Simulation summary

[RPBE] monoclinic PtAu2Sn4(20-1) slab (C2/m) (remark: relaxed again to a volume 8% larger than its try's): RPBE Ead(CO) = -0.01 eV, RPBE Ead(COOH) = -0.10 eV, ΔE_CO* − ΔE_COOH* calculated with RPBE = 0.08 eV
[RPBE] rock-salt TaC (Fm-3m), (100) surface, slab: large: RPBE Ead(CO) = -0.586 eV
[RPBE] rhombohedral scandium monobromide (ScBr) (R-3m), (0001) face: RPBE Ead(CO) = -0.01 eV
[RPBE] hexagonal ZrNiAl(11-21) slab (P-62m): RPBE Ead(CO) = -1.64 eV